DFT results

We ran DFT-PBE on cubic perovskite HfCaO3 (under 3 GPa pressure) and found that its theoretical minimum direct energy gap is 3.998 eV. We ran PET-OMAD-S (machine-learned potential) on AlB2 in #191 (+2.25% isotropic strain within the (10-10) plane) and found that its ΔE vs. the undeformed cell is 11.81 meV per atom and its ⟨σ∥⟩ (tension positive) is 9.328 GPa. When CuMgO2 in #166 is calculated with DFT-PBE, the theoretical density is 5.125 g/cm^3, the ⟨dNN⟩ is 2.121 Å, the a is 3.033 Å, the unit-cell edge length c is 14.62 Å and the minimum nearest-neighbour distance for Cu is 2.159 Å. When TiHfGaCuO6 in #146 is calculated with DFT-PBE, the theoretical density is 6.854 g/cm^3, the ⟨dNN⟩ is 1.955 Å, the a is 5.233 Å, the unit-cell edge length c is 13.96 Å and the mean bond length between the Ga site and its 6 nearest neighbours is 2.051 Å.